{"formula": "wurtzite GaN", "case": "point defect Rh_Ga, charge 0, spin 1, about C3v symmetry, nucleus: Ga with 4 N at 1.94 to 1.95 Å, 6.39 Å from the atom with the most spin, mean of 6 alike", "xc": "HSE06 hybrid DFT", "remark": "the isotropic part lacks core polarization", "⁶⁹Ga isotropic hyperfine coupling [MHz]": 2.50, "⁶⁹Ga anisotropic hyperfine parameter b (A∥ = a + 2b) [MHz]": 0.26}